DFT results

Calculations on La$_{2}$O$_{2}$Te in #139 (ε$_{biax}$ = +4.5% in the (001) plane, all other strains zero) with PBEsol yield a reciprocal of the direction-averaged inverse hole effective mass of 0.551 m0, a strain energy of 48.02 meV per atom and a ⟨σ$_{∥}$⟩ (tension positive) of 7.321 GPa. Calculations on fluorite-type HgF$_{2}$ (at p = 3 GPa) with PBE yield a reciprocal of the direction-averaged inverse hole effective mass of 2.607 m0. Calculations on NaI in Fm-3m (at 0.5 GPa) with r²SCAN yield a reciprocal of the direction-averaged inverse hole effective mass of 0.805 m0. Calculations on rock-salt CaS in Fm-3m (+1.2% uniaxial strain along [001]) with WC yield a reciprocal of the direction-averaged inverse hole effective mass of 0.476 m0. Calculations on CuAu-ordered Ga$_{0.5}$Al$_{0.5}$As in #115 with BLYP yield a reciprocal of the direction-averaged inverse hole effective mass of 0.161 m0. With LDA, we obtain for YScGa$_{2}$N$_{4}$ in #99 (remark: doubtful) a reciprocal of the direction-averaged inverse hole effective mass of 0.392 m0. With optB88-vdW, we obtain for Al$_{2}$InN$_{3}$ in #164 a reciprocal of the direction-averaged inverse hole effective mass of 0.760 m0. With PBE, we obtain for Na2HI in P4/mmm a reciprocal of the direction-averaged inverse hole effective mass of 1.317 m0. With PBE, we obtain for ScGaAl2N4 in P4mm a reciprocal of the direction-averaged inverse hole effective mass of 0.316 m0. Calculations on cubic Li$_{2}$S with PBE yield a reciprocal of the direction-averaged inverse hole effective mass of 0.722 m0. Calculations on ZrSiC2 in R3m with r²SCAN yield a reciprocal of the direction-averaged inverse hole effective mass of 0.815 m0. With PBE, we obtain for CaCN$_{2}$ in #166 a reciprocal of the direction-averaged inverse hole effective mass of 0.875 m0. Calculations on chalcopyrite LiGaTe$_{2}$ in #122 with LDA yield a reciprocal of the direction-averaged inverse hole effective mass of 0.323 m0. With PBEsol, we obtain for B3N2P in I-4m2 (remark: doubtful) a reciprocal of the direction-averaged inverse hole effective mass of 0.274 m0. As measured, ZnO (P63mc) has a hole mass of 0.59 m_e (wurtzite), a shear modulus of 44.2 GPa (zincite, polycrystal, 298 K, 99% dense, ultrasonic interferometry), a Young's modulus of 125 GPa (ceramic, approximate, extrapolated to zero porosity, ultrasonic velocity), a C11 of 209 GPa (single crystal) and a C12 of 117 GPa (wurtzite, 298 K). With PBEsol, we obtain for B4 ZnO a reciprocal of the direction-averaged inverse hole effective mass of 0.409 m0, a Hill-averaged shear modulus G$_{H}$ of 39.45 GPa, an E$_{Hill}$ of 108.7 GPa, a C$_{11}$ of 203.1 GPa and a C$_{12}$ of 126.7 GPa. In experiments on InP (F-43m) at ambient pressure, the hole mass is 0.4 m_e (averaged). Calculations on zinc-blende InP in F-43m (at 2 GPa) with PBEsol+D3(BJ) yield a reciprocal of the direction-averaged inverse hole effective mass of 0.148 m0. With r²SCAN, we obtain for B$_{2}$NP in #156 a reciprocal of the direction-averaged inverse hole effective mass of 0.303 m0. With GLLB-SC, we obtain for MgGeN$_{2}$ in #166 a reciprocal of the direction-averaged inverse hole effective mass of 0.793 m0. Calculations on KLiTe in #129 (at p = 4 GPa) with vdW-DF-C09 (remark: doubtful) yield a reciprocal of the direction-averaged inverse hole effective mass of 0.589 m0. In experiments on SiC (F-43m), the hole mass is 0.45 m_e (3C). Calculations on 3C-SiC in #216 with r²SCAN yield a reciprocal of the direction-averaged inverse hole effective mass of 0.476 m0. Calculations on delafossite AgInO$_{2}$ in #166 (+3.6% (0001) biaxial strain) with PBE+D3 (remark: doubtful: the gap is so narrow that the bands may be inverted) yield a reciprocal of the direction-averaged inverse hole effective mass of 1.819 m0. Experimentally, unstrained ZnSe (F-43m) has a hole mass of 0.6 m_e (density-of-states). Calculations on sphalerite ZnSe (+1.5% (001) biaxial strain) with PBE yield a reciprocal of the direction-averaged inverse hole effective mass of 0.227 m0, a strain energy of 2.387 meV per atom and a ⟨σ$_{∥}$⟩ (tension positive) of 1.057 GPa. With WC, we obtain for B1 LiCl a reciprocal of the direction-averaged inverse hole effective mass of 1.107 m0. With PBE, we obtain for Li$_{8}$Se$_{3}$O in #221 (remark: doubtful) a reciprocal of the direction-averaged inverse hole effective mass of 0.888 m0. Calculations on ordered GeS$_{0.5}$Te$_{0.5}$ in #160 (-0.5% (0001) biaxial strain) with LDA yield a reciprocal of the direction-averaged inverse hole effective mass of 0.226 m0. With r²SCAN, we obtain for rock-salt CaO in Fm-3m (+3.6% biaxial strain in the (001) plane) a reciprocal of the direction-averaged inverse hole effective mass of 0.899 m0, a strain energy of 24.58 meV per atom and a ⟨σ$_{∥}$⟩ (tension positive) of 7.465 GPa. With LDA, we obtain for Cd$_{2}$BeSe$_{3}$ in #119 a reciprocal of the direction-averaged inverse hole effective mass of 0.222 m0, a Hill-averaged shear modulus G$_{H}$ of 22.79 GPa, an E$_{Hill}$ of 61.23 GPa, a C$_{11}$ of 97.53 GPa and a C$_{12}$ of 36.11 GPa. Calculations on In3AlN4 in R-3m with WC (remark: doubtful) yield a reciprocal of the direction-averaged inverse hole effective mass of 0.627 m0. Calculations on NaCl-type CsF (at p = 6 GPa) with r²SCAN yield a reciprocal of the direction-averaged inverse hole effective mass of 1.485 m0. In the lab, unstrained Cu2O (Pn-3m) shows a hole mass of 0.56 m_e. Calculations on Cu$_{2}$O in #224 (ε$_{biax}$ = -1.5% in the (001) plane, all other strains zero) with LDA (VWN) yield a reciprocal of the direction-averaged inverse hole effective mass of 0.319 m0. Calculations on Al$_{6}$P$_{5}$N in #157 with PBEsol yield a reciprocal of the direction-averaged inverse hole effective mass of 0.427 m0, a Hill-averaged shear modulus G$_{H}$ of 49.33 GPa, an E$_{Hill}$ of 126.8 GPa, a max. Γ phonon freq. (computed cell) of 603.0 cm-1, a ΔH$_{mix}$ relative to AlN (P63mc) and AlP (P63mc) of 72.94 meV per atom and a polycrystalline Poisson's ratio ν (Hill average) of 0.286. With LDA (VWN), we obtain for cubic CsGeBr$_{3}$ in #221 a reciprocal of the direction-averaged inverse hole effective mass of 0.036 m0.